Computed values

We ran RPBE//rev-vdW-DF2 on Ru(cod)(CO)3 adsorbed on Ru(0001) (cod: 1,5-cyclooctadiene) (remark: the same calculation in rev-vdW-DF2 missed its lab check on binding energies; a ligand is bound by another atom than usual) and found that its harmonic Gibbs free energy of adsorption at 10 Pa and 200 °C is 0.25 eV, its harmonic Gibbs free energy of adsorption at 10 Pa and 300 °C is 0.59 eV and its harmonic Gibbs free energy of adsorption at 10 Pa and 400 °C is 0.93 eV.
When SiH3I on the Ni/Si-terminated (111) surface of NiSi is calculated with r2SCAN+rVV10//rev-vdW-DF2 (remark: the same calculation in rev-vdW-DF2 missed its lab check on binding energies), the harmonic Gibbs free energy of adsorption at 10 Pa and 200 °C is 0.56 eV, the harmonic Gibbs free energy of adsorption at 10 Pa and 300 °C is 0.79 eV and the harmonic Gibbs free energy of adsorption at 10 Pa and 400 °C is 1.01 eV.
When CO adsorbed on tetragonal MoSi2(110) with mixed Mo/Si termination is calculated with rev-vdW-DF2 (remark: this method missed its lab check on binding energies), the harmonic Gibbs free energy of adsorption at 10 Pa and 200 °C is -0.89 eV, the harmonic Gibbs free energy of adsorption at 10 Pa and 300 °C is -0.66 eV and the harmonic Gibbs free energy of adsorption at 10 Pa and 400 °C is -0.44 eV.
We ran r2SCAN+rVV10//rev-vdW-DF2 on atomic I adsorbed on Si-terminated C54-TiSi2(111) (remark: the same calculation in rev-vdW-DF2 missed its lab check on binding energies) and found that its harmonic Gibbs free energy of adsorption at 10 Pa and 200 °C is -1.48 eV, its harmonic Gibbs free energy of adsorption at 10 Pa and 300 °C is -1.27 eV and its harmonic Gibbs free energy of adsorption at 10 Pa and 400 °C is -1.07 eV.
We ran RPBE//rev-vdW-DF2 on AlI3(ads) on Al3Ta(110) with Al termination (remark: the same calculation in rev-vdW-DF2 missed its lab check on binding energies) and found that its harmonic Gibbs free energy of adsorption at 10 Pa and 200 °C is -0.23 eV, its harmonic Gibbs free energy of adsorption at 10 Pa and 300 °C is 0.04 eV and its harmonic Gibbs free energy of adsorption at 10 Pa and 400 °C is 0.30 eV.
We ran rev-vdW-DF2 on the CH3CHCH2/Mo(111) adsorption system (remark: this method missed its lab check on binding energies) and found that its harmonic Gibbs free energy of adsorption at 10 Pa and 200 °C is -0.26 eV, its harmonic Gibbs free energy of adsorption at 10 Pa and 300 °C is 0.01 eV and its harmonic Gibbs free energy of adsorption at 10 Pa and 400 °C is 0.27 eV.
We ran r2SCAN+rVV10//rev-vdW-DF2 on the Ir(acetylacetonate)(CO)2 adsorbate on the Ir(211) slab (acac: acetylacetonate) (remark: the same calculation in rev-vdW-DF2 missed its lab check on binding energies) and found that its harmonic Gibbs free energy of adsorption at 10 Pa and 200 °C is -3.72 eV, its harmonic Gibbs free energy of adsorption at 10 Pa and 300 °C is -3.43 eV and its harmonic Gibbs free energy of adsorption at 10 Pa and 400 °C is -3.14 eV.
We ran r2SCAN+rVV10//rev-vdW-DF2 on the BH2Br/W(110) adsorption system (remark: the same calculation in rev-vdW-DF2 missed its lab check on binding energies) and found that its harmonic Gibbs free energy of adsorption at 10 Pa and 200 °C is -2.14 eV, its harmonic Gibbs free energy of adsorption at 10 Pa and 300 °C is -1.87 eV and its harmonic Gibbs free energy of adsorption at 10 Pa and 400 °C is -1.61 eV.